Simulation summary

Compound & Space group & System & Functional & Result \\
\hline
Nb2S6Sn & P-3m1, No. 164 & - & DFT-LDA & DOS within ~0.2 eV of EF 0.490 states/eV per atom \\
HfPtRhZn & I-4m2, No. 119 & - & GGA-PBEsol & DOS within ~0.2 eV of EF 0.285 states/eV per atom; mean magnitude of the group velocity on the Fermi surface 7.370 10⁵ m/s; Voigt–Reuss–Hill shear modulus 75.42 GPa; VRH-averaged elastic modulus E 201.6 GPa; elastic modulus C11 255.9 GPa; elastic modulus C12 171.0 GPa \\
Nb3V & Fm-3m, No. 225 & - & GGA-PBEsol & DOS within ~0.2 eV of EF 1.544 states/eV per atom; mean magnitude of the group velocity on the Fermi surface 4.513 10⁵ m/s; unscreened plasma energy averaged over polarisation directions 8.149 eV; direction-averaged ρλ 4.161 10⁻¹⁶ Ω m² \\
HgSnBi2 & I-42d & - & HSE & DOS within ~0.2 eV of EF 0.087 states/eV per atom \\
CoMn & Pm-3m, No. 221 & - & MS-B86bl & DOS within ~0.2 eV of EF 0.737 states/eV per atom; mean magnitude of the group velocity on the Fermi surface 3.720 10⁵ m/s; spin polarisation in the vicinity of the Fermi level 81.92 %; highest spin magnetic moment among all atomic sites 2.989 μ_B \\
La2Ni3Ge & P-6m2 & +0.5% biaxial strain in the (0001) plane & GGA-PBEsol & DOS within ~0.2 eV of EF 0.676 states/eV per atom; E(ε) − E(0) 0.544 meV/atom; mean in-plane normal stress in the tension-positive convention 0.859 GPa \\
Ga2LaNi2 & I4/mmm, No. 139 & - & HSE & DOS within ~0.2 eV of EF 0.685 states/eV per atom \\
FeSi2 & Fm-3m & -1% biaxial strain in the (111) plane & r²SCAN-L & DOS within ~0.2 eV of EF 0.872 states/eV per atom; mean magnitude of the group velocity on the Fermi surface 4.024 10⁵ m/s; E(ε) − E(0) 1.380 meV/atom; mean in-plane normal stress in the tension-positive convention -1.608 GPa \\
CuInLaSr & F-43m, No. 216 & - & HSE12s & DOS within ~0.2 eV of EF 0.667 states/eV per atom; mean magnitude of the group velocity on the Fermi surface 4.251 10⁵ m/s \\
TiWZn4 & F-43m, No. 216 & - & HSE12 & DOS within ~0.2 eV of EF 0.347 states/eV per atom \\
CSn7 & Pm, No. 6 & - & GGA-PBEsol & DOS within ~0.2 eV of EF 0.220 states/eV per atom \\
CuHg5 & P4/mmm, No. 123 & - & rVV10 & DOS within ~0.2 eV of EF 0.335 states/eV per atom \\
MnOsSi4 & P4/mmm, No. 123 & - & optB86b-vdW & DOS within ~0.2 eV of EF 0.404 states/eV per atom \\
PdPtZn & I4mm, No. 107 & - & HSE & DOS within ~0.2 eV of EF 0.271 states/eV per atom; mean magnitude of the group velocity on the Fermi surface 10.90 10⁵ m/s \\
TaNb2VC4 & P3m1 & - & BEEF-vdW & DOS within ~0.2 eV of EF 0.672 states/eV per atom \\
B2Bi5Ga2In & R3m, No. 160 & - & GGA-PBEsol & DOS within ~0.2 eV of EF 0.191 states/eV per atom; Voigt–Reuss–Hill shear modulus 20.88 GPa; VRH-averaged elastic modulus E 54.84 GPa; elastic modulus C11 73.55 GPa; elastic modulus C12 34.38 GPa; elastic modulus C13 32.58 GPa \\
Au6Nb2Ta & R-3m, No. 166 & at 2 GPa & r²SCAN+SOC & DOS within ~0.2 eV of EF 0.274 states/eV per atom \\
Ba2CuNi & Amm2, No. 38 & - & DFT-LDA & DOS within ~0.2 eV of EF 0.843 states/eV per atom; mean magnitude of the group velocity on the Fermi surface 3.363 10⁵ m/s \\
CGe5Sn2 & R3m, No. 160 & - & r²SCAN & DOS within ~0.2 eV of EF 0.225 states/eV per atom; elastic modulus C11 73.06 GPa; elastic modulus C12 35.18 GPa; elastic modulus C13 6.91 GPa; elastic modulus C33 68.87 GPa; elastic modulus C44 0.46 GPa \\
NiRu5 & P-6m2, No. 187 & at 5 GPa & WC & DOS within ~0.2 eV of EF 0.949 states/eV per atom \\
GaLiTe2 & I4/mcm, No. 140 & - & WC & DOS within ~0.2 eV of EF 0.060 states/eV per atom \\
P2Zr & P6/mmm, No. 191 & on the lattice of ZrGa2 & HISS & DOS within ~0.2 eV of EF 0.425 states/eV per atom; mean magnitude of the group velocity on the Fermi surface 9.310 10⁵ m/s \\
Cu4LiNb & F-43m, No. 216 & - & r²SCAN & DOS within ~0.2 eV of EF 0.651 states/eV per atom \\
CaLiPb & I4/mmm, No. 139 & - & OFR2 & DOS within ~0.2 eV of EF 0.634 states/eV per atom \\
HgAt & F-43m & - & LAK & DOS within ~0.2 eV of EF 0.739 states/eV per atom; mean magnitude of the group velocity on the Fermi surface 4.213 10⁵ m/s \\
MoN2WZr & Cc, No. 9 & - & GGA-PBEsol & DOS within ~0.2 eV of EF 0.439 states/eV per atom; Voigt–Reuss–Hill shear modulus 133.5 GPa; VRH-averaged elastic modulus E 349.0 GPa; polycrystalline Poisson's ratio ν (Hill average) 0.307; polycrystalline longitudinal sound velocity 6.590 km s⁻¹; polycrystalline transverse sound velocity 3.477 km s⁻¹ \\
GaHf4Rh & P4/mmm, No. 123 & - & r²SCAN & DOS within ~0.2 eV of EF 0.505 states/eV per atom; unscreened plasma energy averaged over polarisation directions 4.339 eV; ħω_p,ab 4.873 eV; bare c-axis plasma frequency ωp,c 3.000 eV; direction-averaged ρλ 14.25 10⁻¹⁶ Ω m²; ρ0λ within the basal plane 11.38 10⁻¹⁶ Ω m² \\
As2Bi2HgIn & Pm, No. 6 & - & r²SCAN & DOS within ~0.2 eV of EF 0.403 states/eV per atom; Voigt–Reuss–Hill shear modulus 13.19 GPa; VRH-averaged elastic modulus E 35.36 GPa; polycrystalline Poisson's ratio ν (Hill average) 0.341; polycrystalline longitudinal sound velocity 2.476 km s⁻¹; polycrystalline transverse sound velocity 1.217 km s⁻¹ \\
BCTaV & P-6m2, No. 187 & on the lattice of VTaCN & LAK & DOS within ~0.2 eV of EF 0.292 states/eV per atom; mean magnitude of the group velocity on the Fermi surface 4.829 10⁵ m/s \\
Co2NbSi2 & I4/mmm, No. 139 & - & HSE & DOS within ~0.2 eV of EF 0.329 states/eV per atom; Voigt–Reuss–Hill shear modulus 131.7 GPa; VRH-averaged elastic modulus E 332.4 GPa; elastic modulus C11 391.3 GPa; elastic modulus C12 154.0 GPa; elastic modulus C13 146.9 GPa \\
GeLiSb & P63mc, No. 186 & - & r²SCAN+SOC & DOS within ~0.2 eV of EF 0.112 states/eV per atom \\
AuCu2Mg3 & P-3m1, No. 164 & - & TASK & DOS within ~0.2 eV of EF 0.265 states/eV per atom \\